Cu4S2SeTe (P3m1) | PET-MAD-S 1.6 (machine-learned potential) | elastic modulus C44: 14.02 GPa | Poisson's ratio from the Hill-averaged bulk and shear moduli: 0.408 | isotropic aggregate VP: 4.239 km/s | speed of sound (shear waves, polycrystal): 1.670 km/s | θD^el: 208.9 K